DFT results

Crystal & Space group & Theory & Result \\
\hline
Mn4P6ON12 & I-43m & r2SCAN & ⟨V_Bader⟩(Mn) 13.0 Å^3; ⟨V_Bader⟩(P) 3.3 Å^3; ⟨V_Bader⟩(O) 17.3 Å^3; ⟨V_Bader⟩(N) 15.1 Å^3 \\
Mg6Ni2In & Immm & r2SCAN & stiffness matrix element C11 88.9 GPa; stiffness matrix element C12 43.5 GPa; stiffness matrix element C13 25.2 GPa; stiffness matrix element C22 81.9 GPa; stiffness matrix element C23 30.7 GPa; stiffness matrix element C33 80.3 GPa \\
SnAlPd4Mn2 & R-3m & r2SCAN+SOC & magnetocrystalline anisotropy coefficient 0.19 MJ/m³; magnetic anisotropy ΔE 0.072 meV per magnetic atom; magnetocrystalline anisotropy field μ₀H_A 0.57 T; magnetic hardness parameter κ 0.59; theoretical limit of the magnetic energy product (BH)_max 135 kJ/m³; μ₀M_spin 0.82 T \\
HfY2Se5 & Pnma & r2SCAN & Vzz(Y) 3.21 ×10²¹ V/m²; asymmetry parameter of the electric field gradient at Y 0.87; Vzz(Hf) -8.77 ×10²¹ V/m²; asymmetry parameter of the electric field gradient at Hf 0.94; Hf quadrupolar coupling constant CQ (absolute value) 715 MHz; Hf NQR frequency ν_NQR (highest line) 139 MHz \\
Mg2Pd4Al3 & C2/m & r2SCAN & shear modulus of elasticity 44.6 GPa; elastic modulus (E) 118 GPa; Poisson coefficient 0.32; volumetric mass density 6.60 g/cm³; bulk modulus 107 GPa; AU 1.1 \\
Al7PdSr2 & P-4m2 & r2SCAN & volume-normalised absorption cross-section of a small spherical particle in water over 400–700 nm 13 μm²/μm³; volume-normalised absorption cross-section of a small spherical particle in water over 700–1350 nm 5.5 μm²/μm³ \\
Ag2Mg5Sr & Immm & r2SCAN & Sr 4d contribution to N(EF) in states per eV per Sr atom 0.98; Ag 4d contribution to N(EF) in states per eV per Ag atom 0.029 \\
Ca3BO3P & P63/mmc & r2SCAN & E_hull 0.0 meV atom⁻¹; cohesive energy (E_coh) 5.65 eV/atom; volumetric mass density 2.66 g/cm³ \\
C18H18AuN6NaO2S6 & P-1 & r2SCAN+rVV10 & formation energy -0.12 eV/atom \\
Zn3Au4Cu2 & C2/m & r2SCAN & volume per atom 15.0 Å3/atom \\
SnY2As & Cmcm & r2SCAN+rVV10 & stiffness matrix element C11 126 GPa; stiffness matrix element C12 36.5 GPa; stiffness matrix element C13 68.7 GPa; stiffness matrix element C22 169 GPa; stiffness matrix element C23 23.7 GPa; stiffness matrix element C33 131 GPa \\
Sr2CaRhO6 & P21/c & r2SCAN shifted to the HSE06 gap & refractive index at 589 nm for light polarized at 23° to a 2.82; refractive index at 12° from [001] at a wavelength of 589 nm 2.95; refractive index for 589 nm light polarised parallel to the b-axis 3.09 \\
AgCu3La2Ge4 & P-4m2 & r2SCAN & Ag 4d electron count per atom (filled states) 9.7; Ag 4d-band center vs. EF (occupied states) -5.39 eV; Ge 4s electron count per atom (filled states) 1.5; Ge 4s-band center vs. EF (occupied states) -8.57 eV; Ge 4p electron count per atom (filled states) 3.1; Ge 4p-band center vs. EF (occupied states) -2.89 eV \\
C2H7CuNO6P2 & P21/c & r2SCAN+rVV10 & magnetization M 0.00 Bohr magnetons per atom \\
In2Zr2Hf3 & C2/m & r2SCAN & stiffness matrix element C46 -2.4 GPa \\
Sc6GeP2S3 & C2/m & r2SCAN & Vzz(Ge) -0.92 ×10²¹ V/m²; asymmetry parameter of the electric field gradient at Ge 0.68; Ge quadrupolar coupling constant CQ (absolute value) 4.34 MHz; Ge NQR frequency ν_NQR (highest line) 0.696 MHz; Vzz(P) 0.24 ×10²¹ V/m²; asymmetry parameter of the electric field gradient at P 0.46 \\